Calculated properties

MgHf₂Ni₄Al (space group P3̄m1)
functional: DFT-PBEsol
mean atomic volume: 14.4 Å³/atom

Nb3MoRu2 (space group P4/mmm), +1.5% uniaxial strain along [001]
functional: WC
calculated bandgap: 0.00 eV

CsCl-type CoSi, ↑↓↑↓ spin stacking of (110) planes
functional: DFT-PBEsol
mean atomic volume: 10.5 Å³/atom

TiPt2S3Se3 (space group P3m1), +0.8% biaxial strain in the (0001) plane
functional: HSE06+D3
calculated bandgap: 0.72 eV

Sn₄SbAs₂ (space group Ama2)
functional: DFT-HSE06
calculated bandgap: 0.00 eV

CH₃Cl (space group P2₁/c), under 2 GPa
functional: rev-vdW-DF2
mean atomic volume: 10.4 Å³/atom

BaMn2PSb (space group I4mm), spins alternating (100) planes
functional: DFT-PBEsol
density: 6.077 g/cm³
average nearest-neighbour interatomic distance: 2.595 Å

Co₇Sn (space group Fm3̄m), +2.4% uniaxial deformation along [110], cell otherwise fixed
functional: DFT-PBEsol
strain energy: 6.680 meV/atom
σ (uniaxial, tension positive): 7.489 GPa

ZrTaSnS₆ (space group Cm)
functional: HSE06+D3(BJ)
density of states within about 0.2 eV of the Fermi energy: 0.161 states/eV per atom

FeIn₂S₄ (space group I4̄), biaxially strained by -1.5% in the (110) plane, cell otherwise fixed
functional: vdW-DF2
net magnetization: 0.57 Bohr magnetons per atom

InAlB2N4 (space group P3m1)
functional: vdW-DF
hole effective mass (harmonic mean over directions): 0.664 m_e

PdAuIn (space group I4mm)
functional: PET-OMAD-S (machine-learned potential)
ΔHf: -0.32 eV atom⁻¹